{"compound": "IrF6 adsorbed on Ir(111) precovered with 15.5 Zn per nm²", "system": "1.03 nm² cell", "method": "rev-vdW-DF2", "sum of net atomic Bader charges over the adsorbate [e]": -2.07, "adsorption-induced work function shift Δφ [eV]": 1.72, "ω_max of the adsorbate (harmonic) [cm-1]": 611}
{"compound": "SF₆ on a (2×1)-O overlayer at threefold hollows on Mo(110), θ_O = 1/2 ML", "system": "associative (non-dissociative) adsorption at 0.89 nm⁻²", "method": "r²SCAN+rVV10", "remark": "at best metastable, as a reacted form is lower in r2SCAN+rVV10", "adsorbate charge state from Bader charge analysis (net charge, electron gain negative) [e]": -0.04, "ΔWF on adsorption [eV]": -0.21}
{"compound": "thiophene adsorbed on TiN(111), with a full layer of O in the places of the next N, and H on one O in three", "system": "coverage 1.08 per nm², intact", "method": "r²SCAN+rVV10", "remark": "an idealized termination", "adsorbate charge state from Bader charge analysis (net charge, electron gain negative) [e]": 0.05, "ΔWF on adsorption [eV]": -0.05}
{"compound": "atomic H adsorbed on Al/Ni-terminated NiAl(110) precovered with 0.6 Ni(Cp) per nm²", "system": "surface cell area 1.64 nm²", "method": "rev-vdW-DF2", "sum of net atomic Bader charges over the adsorbate [e]": -0.44, "adsorption-induced work function shift Δφ [eV]": -0.01, "ω_max of the adsorbate (harmonic) [cm-1]": 1060}
{"compound": "ZrCp(NMe2)3 adsorbed on Ru(0001), with a full layer of H in fcc hollows", "system": "associative (non-dissociative) adsorption at 0.99 nm⁻²", "method": "r²SCAN+rVV10", "remark": "at best metastable, as a reacted form is lower in r2SCAN+rVV10", "adsorbate charge state from Bader charge analysis (net charge, electron gain negative) [e]": 0.11, "ΔWF on adsorption [eV]": -0.76}
{"compound": "HfCl₄ adsorbate on the W-terminated face of bare WC(0001)", "system": "associative (non-dissociative) adsorption at 1.14 nm⁻²", "method": "r²SCAN+rVV10", "remark": "partly dissociated, with a bond stretched by over 18%; at best metastable, as a reacted form is lower in r2SCAN+rVV10", "adsorbate charge state from Bader charge analysis (net charge, electron gain negative) [e]": -0.70, "ΔWF on adsorption [eV]": -0.40}
{"compound": "Rh(CH₂CHCH)(CO)₂ adsorbate on Si-terminated RhSi(011) with the MnP structure (lattice axes b < a < c)", "method": "rev-vdW-DF2", "sum of net atomic Bader charges over the adsorbate [e]": -1.59, "ΔΦ (after minus before adsorption) at one adsorbate per 1.58 nm² [eV]": 0.13, "ω_max of the adsorbate (harmonic) [cm-1]": 2995}
{"compound": "atomic O adsorbed on aminated monoclinic HfO2(001), with 3.8 bridging NH2 and 3.8 bridging OH per nm²", "system": "coverage 0.95 per nm²", "method": "r²SCAN+rVV10", "remark": "the surface is metastable, as it has a lower form; at best metastable, as a reacted form is lower in r2SCAN+rVV10; a bond of the surface opens", "adsorbate charge state from Bader charge analysis (net charge, electron gain negative) [e]": -0.74, "adsorbate-induced shift of the vacuum level [eV]": 0.19, "adsorbate spin magnetic moment from Hirshfeld partitioning (absolute value) [Bohr magnetons]": 0.00}